First-principles data

LDA (VWN) gives Ti6CdCu2 in Fmmm (remark: doubtful: it includes the strain energy of another functional's geometry) an excess enthalpy over a mechanical mixture of I4/mmm Ti2Cd and I4/mmm Ti2Cu of 53.85 meV/atom.